Calculated properties

a free-standing (100) film of 4 cation layers cut from polar orthorhombic (Pca21) Hf0.5Zr0.5O2, polar axis c, Hf and Zr in alternate planes, with 2 H2O taken up on each face per 26 Å² cell; HSE06 on r2SCAN+rVV10 geometries (remark: not checked against measurements); relative energy (references: bulk monoclinic P21/c and free H2O, 0 K): 75.8 meV per cation; bulk energy difference ΔE, parent phase minus monoclinic (P21/c) phase: 66.5 meV per cation
a free-standing (111) film of 5 cation layers cut from monoclinic (P21/c) ZrO2, with 5 H2O taken up on each face per 49 Å² cell; LDA on r2SCAN+rVV10 geometries (remark: not checked against measurements); relative energy (references: bulk monoclinic P21/c and free H2O, 0 K): -289.5 meV per cation
a free-standing (100) film of 6 cation layers cut from antipolar orthorhombic (Pbca) HfO2, indexed on a 10.0 × 5.2 × 5.0 Å cell, with 3 H2O taken up on each face per 26 Å² cell; PBEsol on r2SCAN+rVV10 geometries (remark: not checked against measurements); relative energy (references: bulk monoclinic P21/c and free H2O, 0 K): -107.1 meV per cation; bulk energy difference ΔE, parent phase minus monoclinic (P21/c) phase: 42.3 meV per cation